Computed values

Mo(N(CH3)2)3 adsorbed on Mo(111) by rev-vdW-DF2 → shortest molybdenum-molybdenum bond from adsorbate to surface 2.64 angstrom, closest N(ads)–Mo(surf) contact 2.12 angstrom, internal Mo-N bond length of the adsorbate 2.29 angstrom, longest carbon-nitrogen bond length in the adsorbate 1.48 angstrom
MoO(NH)(OH) adsorbed on Mo/N-terminated β-Mo2N(001) by rev-vdW-DF2 → shortest molybdenum-molybdenum bond from adsorbate to surface 2.72 angstrom, closest N(ads)–Mo(surf) contact 2.03 angstrom, closest O(ads)–Mo(surf) contact 2.01 angstrom, internal Mo-N bond length of the adsorbate 1.90 angstrom, internal N-H bond length of the adsorbate 1.02 angstrom, longest molybdenum-oxygen bond length in the adsorbate 2.06 angstrom